[HSE06 hybrid DFT] InGa2BSb4 in Pm: volume = 27.4 Å^3/atom
[r²SCAN+SOC] TaMo3 in Cmcm: volume = 16.1 Å^3/atom
[r2SCAN meta-GGA] HfTiWCu in Imm2: volume = 16.3 Å^3/atom
[DFT (PBEsol)] BaMg2As2 in C2/m: volume = 26.4 Å^3/atom
[DFT (PBEsol)] Ra3SrSe4 in Cmmm: volume = 36.3 Å^3/atom
[DFT (PBEsol)] NbMoCo6 in P4/mmm: volume = 11.5 Å^3/atom
[r2SCAN meta-GGA] CmNi2 in Fd-3m: volume = 15.2 Å^3/atom
[r²SCAN+SOC] Ga3SbN3As in P3m1: volume = 14.8 Å^3/atom
[r²SCAN+rVV10] HfTiAl2 in P4/mmm: volume = 17.2 Å^3/atom
[TM] Sn2GeSi in P-6m2: volume = 27.4 Å^3/atom
[PET-OMAD-S (machine-learned potential)] CdZn2S3 in I-4m2, +2.25% biaxial strain in the (001) plane: volume = 21.3 Å^3/atom
[r2SCAN meta-GGA] Sc4ZrN4 in I4/m: volume = 12.9 Å^3/atom